crystal  system  theory  remark  result
isolated slab with 5 metal-atom layers built from bulk P21/c ZrO₂ in the (111) orientation  HF uptake: 4 per 49 Å² per face  r2SCAN+rVV10  not checked against measurements; sensitive to the arrangement of H; the k-mesh can miss a band edge  ionisation energy (mean of both faces) 7.86 eV; electron affinity (mean of both faces) 3.61 eV; calculated band gap (counting any surface states) 4.25 eV
free-standing α-Ga₂O₃(011̄2) thin film (corundum, R3̄c, 8 cation layers)  hkl in the 5.0 × 5.0 × 13.4 Å cell setting, 1 HF/27 Å² adsorbed on each face  r2SCAN+rVV10  not checked against measurements; sensitive to the arrangement of H; the k-mesh can miss a band edge  ionisation energy (mean of both faces) 8.23 eV; electron affinity (mean of both faces) 5.08 eV; calculated band gap (counting any surface states) 3.15 eV
free-standing rutile (P42/mnm) TiO₂(110) slab with 4 cation layers  2×1 slab, 2 NH replacing as many O per surface per 38 Å² cell  one-shot HSE06 on r2SCAN+rVV10 orbitals and geometries  not checked against measurements; sensitive to the arrangement of H; the k-mesh can miss a band edge  ionisation energy (mean of both faces) 6.40 eV
slab model of the orthorhombic Pca21 Hf₀.₅Zr₀.₅O₂ (001) surface (free-standing, 4 cation layers)  spontaneous polarization along c, Hf and Zr on alternating atomic planes, 1 × 2 lateral cell, positive face gains and negative face loses 1 O²⁻ per 53 Å²  HSE06 on r2SCAN+rVV10 geometries  this method missed its lab check; it may have no barrier to the lower form; only metastable; the k-mesh can miss a band edge  ionisation energy (from the bulk band edge, polarization's positive face) 9.25 eV; ionisation energy (from the bulk band edge, polarization's negative face) 8.42 eV
a free-standing (001) film of 6 cation layers cut from tetragonal (P42/nmc) HfO2  indexed on a 3.6 × 3.6 × 5.2 Å cell, with 4 H2O taken up on each face per 25 Å² cell  r2SCAN+rVV10  not checked against measurements; the film left that phase as it relaxed, and what it became depends on the search; some molecules are loosely bound and turn easily; sensitive to the arrangement of H; the k-mesh can miss a band edge  ionisation energy (face with the higher vacuum level) 7.02 eV; ionisation energy (face with the lower vacuum level) 5.75 eV; electron affinity (face with the higher vacuum level) 2.26 eV; electron affinity (face with the lower vacuum level) 0.99 eV; calculated band gap (counting any surface states) 4.76 eV
freestanding ZnO thin film with (112̄0) orientation and 10 cation layers derived from the wurtzite structure (P63mc)  H₂O uptake: 4 per 29 Å² per face  r2SCAN+rVV10  not checked against measurements; some molecules are loosely bound and turn easily; sensitive to the arrangement of H; the k-mesh can miss a band edge  ionisation energy (mean of both faces) 6.44 eV; electron affinity (mean of both faces) 4.84 eV; calculated band gap (counting any surface states) 1.60 eV
isolated slab with 6 metal-atom layers built from bulk P21/c Hf₀.₅Zr₀.₅O₂ in the (1̄11) orientation  Hf and Zr in alternate planes, bare, doped with 1 Sr for Hf and 1 O vacancy per 44 Å² cell, dopants in the outermost cation layer  r2SCAN+rVV10  not checked against measurements; the k-mesh can miss a band edge  ionisation energy (face near the dopants) 5.53 eV; ionisation energy (far face) 6.84 eV; electron affinity (face near the dopants) 1.59 eV; electron affinity (far face) 2.89 eV; calculated band gap (counting any surface states) 3.94 eV